crystal	system	functional	remark	result
free-standing (110) slab of polar orthorhombic (Pca21) ZrO2 with 3 cation layers	bare slab, polar direction along c	r²SCAN+rVV10	this method missed its lab check; the film left that phase as it relaxed, and what it became depends on the search	change from the bulk in the spacing between cation layers 1 and 2 (counted from the surface, mean of both faces) -7.2 %
(001)-oriented freestanding β-Ga2O3 (C2/m) film 6 cation layers thick	2×1 slab supercell, top and bottom each binding 2 HCl per 37 Å² cell, (hkl) in the 12.2 × 3.0 × 5.8 Å setting	r²SCAN+rVV10	not checked against measurements	change from the bulk in the spacing between cation layers 1 and 2 (counted from the surface, mean of both faces) -0.2 %; change from the bulk in the spacing between cation layers 2 and 3 (counted from the surface, mean of both faces) -0.1 %; change from the bulk in the spacing between cation layers 3 and 4 (counted from the surface, mean of both faces) 0.0 %
freestanding (001)-oriented tetragonal Hf0.5Zr0.5O2 (P42/nmc) thin film with a thickness of 6 cation layers	clean (1×2) surface unit cell, Hf planes alternating with Zr planes, indexed to a 3.6 × 3.6 × 5.2 Å bulk cell	r²SCAN+rVV10	this method missed its lab check; it may have no barrier to the lower form; only metastable	change from the bulk in the spacing between cation layers 1 and 2 (counted from the surface, mean of both faces) 1.9 %; change from the bulk in the spacing between cation layers 2 and 3 (counted from the surface, mean of both faces) 0.9 %; change from the bulk in the spacing between cation layers 3 and 4 (counted from the surface, mean of both faces) 0.6 %
a free-standing (001) film of 6 cation layers cut from monoclinic (P21/c) HfO2	at -1.5% biaxial strain, bare	r²SCAN+rVV10	this method missed its lab check	change from the bulk in the spacing between cation layers 1 and 2 (counted from the surface, mean of both faces) 1.4 %; change from the bulk in the spacing between cation layers 2 and 3 (counted from the surface, mean of both faces) 1.1 %; change from the bulk in the spacing between cation layers 3 and 4 (counted from the surface, mean of both faces) 0.9 %
unsupported (0001) slab of corundum-type α-Al2O3 (space group R-3c) containing 5 cation layers	pristine surface, indexed using lattice parameters 4.8, 4.8 and 13.0 Å	r²SCAN+rVV10	this method missed its lab check	change from the bulk in the spacing between cation layers 1 and 2 (counted from the surface, mean of both faces) -20.7 %; change from the bulk in the spacing between cation layers 2 and 3 (counted from the surface, mean of both faces) 3.8 %
self-standing TiO2(010) film of 5 cationic layers derived from the bulk brookite structure	pristine surface, indexed using lattice parameters 9.2, 5.4 and 5.1 Å	r²SCAN+rVV10	this method missed its lab check	change from the bulk in the spacing between cation layers 1 and 2 (counted from the surface, mean of both faces) -1.0 %; change from the bulk in the spacing between cation layers 2 and 3 (counted from the surface, mean of both faces) 0.0 %
a free-standing (110) film of 5 cation layers cut from rock salt (Fm-3m) ZnO	bare	r²SCAN+rVV10	this method missed its lab check	change from the bulk in the spacing between cation layers 1 and 2 (counted from the surface, mean of both faces) -12.4 %; change from the bulk in the spacing between cation layers 2 and 3 (counted from the surface, mean of both faces) 5.0 %
free-standing (001)-cut membrane of rutile-structured GeO2 (P42/mnm) comprising 6 cationic layers	clean surface	r²SCAN+rVV10	this method missed its lab check	change from the bulk in the spacing between cation layers 1 and 2 (counted from the surface, mean of both faces) -31.8 %; change from the bulk in the spacing between cation layers 2 and 3 (counted from the surface, mean of both faces) 24.7 %; change from the bulk in the spacing between cation layers 3 and 4 (counted from the surface, mean of both faces) -18.7 %
a free-standing (100) film of 6 cation layers cut from rutile (P42/mnm) SnO2	bare	r²SCAN+rVV10	this method missed its lab check	change from the bulk in the spacing between cation layers 1 and 2 (counted from the surface, mean of both faces) 1.2 %; change from the bulk in the spacing between cation layers 2 and 3 (counted from the surface, mean of both faces) 0.3 %; change from the bulk in the spacing between cation layers 3 and 4 (counted from the surface, mean of both faces) 0.3 %